monoclinic In₅P₄Sb (space group Cm), (010) facet, 4.2 Å thick film | DFT-HSE06 | average nearest-neighbor distance ⟨dNN⟩: 2.518 Å | z_max − z_min of the slab's atomic positions: 3.551 Å | shortest nearest-neighbor distance: 2.482 Å
orthorhombic MgZn₃STe₃ (space group Amm2), Se(S), sublattice concentration 1/4 | DFT-PBEsol | substitution energy: -0.04 eV
trigonal Sc₃AsS₂ (space group P3̄m1) | PET-MAD-S 1.6 (machine-learned potential) | formation enthalpy: -1.96 eV atom⁻¹
Sr2ScBiO6 (space group P21/c), (010) surface, 11.6 Å film | r2SCAN+D3(BJ)-ATM | CBM depth below vacuum: 4.61 eV